Calculated properties

1. AlH3(N(CH3)3) adsorbed on Mo(110) precovered with 10.7 F per nm², 1.12 nm² surface supercell: rev-vdW-DF2 (remark: the layer rearranges into a higher form than its reference, and a lower one may exist; an adsorbed state may be short-lived; it may split as it lands; the layer has a lower arrangement that the search missed) net Bader charge on the adsorbate 0.32 e, work function change on adsorption -1.83 eV, highest harmonic wavenumber of the adsorbate 3045 cm-1
2. adsorbed CH3C(C)CHC(C)C on Ru(0001): rev-vdW-DF2 net Bader charge on the adsorbate -1.44 e, work function change on adsorption (one adsorbate per 1.02 nm²) -0.50 eV, highest harmonic wavenumber of the adsorbate 3012 cm-1